When Ca3Pt2P3 [Cmcm] is calculated with r2SCAN meta-GGA, the states at Fermi level with spin-orbit coupling is 0.25 per eV per atom and the cohesive energy with spin-orbit coupling is 4.56 eV/atom.

When monoclinic yttrium copper palladium oxide (Y2CuPdO6) [P2_1/c, monoclinic] is calculated with r2SCAN meta-GGA, the hole mass (along a) is 0.56 m_e and the hole mass (along b) is 0.97 m_e.

When orthorhombic Cu1 Na1 S2 Se1 Ti1 [Cmcm, orthorhombic] is calculated with r2SCAN meta-GGA, the field gradient Vzz (Na) is 0.29 ×10²¹ V/m², the field gradient's asymmetry (Na) is 0.59, the quadrupole coupling size (Na) is 0.727 MHz, the highest NQR line (Na) is 0.384 MHz, the field gradient Vzz (Cu) is 1.26 ×10²¹ V/m² and the field gradient's asymmetry (Cu) is 0.95.

We ran r2SCAN meta-GGA on CaNi2Si [Pmmn] and found that its shear modulus is 35.5 GPa, its Young's modulus is 92.9 GPa, its Poisson ratio is 0.31, its density is 4.58 g/cm³, its hydrostatic bulk modulus is 79.5 GPa and its universal anisotropy index is 2.4.